When Sc2AsS (C2/m) is calculated with AM05, the computed VBM–CBM gap is 0.00 eV.
When BaSrGe4As4 (P2/m) is calculated with rVV10, the computed VBM–CBM gap is 0.00 eV.
When rhombohedral ordered HgS₀.₂₅Se₀.₇₅ (R3m, No. 160) (keeping the Cd₄SSe₃ lattice) is calculated with HSEsol, the computed VBM–CBM gap is 0.00 eV.
We ran r²SCAN on orthorhombic ordered Sr₀.₇₅Ba₀.₂₅S (Cmmm, No. 65) and found that its computed VBM–CBM gap is 2.76 eV.
When chalcopyrite CuBSe₂ (+3% axial strain along [110] at fixed cross-section) is calculated with HSE06, the computed VBM–CBM gap is 2.40 eV.
When Sb2OSe2 (C2/m) is calculated with LDA, the computed VBM–CBM gap is 0.53 eV.
We ran HSE06 on monoclinic VB₃ (C2/m, No. 12) and found that its computed VBM–CBM gap is 0.00 eV.
When VSb2 (I4/mcm) is calculated with HSE06, the computed VBM–CBM gap is 0.00 eV.
We ran r2SCAN+rVV10 on rhombohedral ordered Ga₀.₆₂₅Al₀.₃₇₅P (R3m, No. 160) and found that its computed VBM–CBM gap is 1.66 eV.
When orthorhombic ordered In₀.₅Ga₀.₅Se (Pmn2₁, No. 31) is calculated with HSE06, the computed VBM–CBM gap is 1.32 eV.
We ran PBEsol on orthorhombic In₂BAl₂Sb₅ (Imm2, No. 44) and found that its computed VBM–CBM gap is 0.00 eV.
We ran TM on cubic perovskite BaNbO3 (Pm-3m) and found that its computed VBM–CBM gap is 0.00 eV.
We ran HSE06 on rhombohedral Lu₂C₃N₆ (R32, No. 155) (ε_biax = +2.25% in the (10-10) plane) and found that its computed VBM–CBM gap is 4.77 eV.
We ran HSE06 on hexagonal TaNiGa (P-62m, No. 189) and found that its computed VBM–CBM gap is 0.00 eV.
When BeCd2Te3 (Cmc21) (on the lattice of BeHg2Te3) is calculated with B1WC, the computed VBM–CBM gap is 2.23 eV.
We ran HSE06 on MgZn2S2Te (Imm2) (-0.8% uniaxial strain along [100]) and found that its computed VBM–CBM gap is 2.02 eV.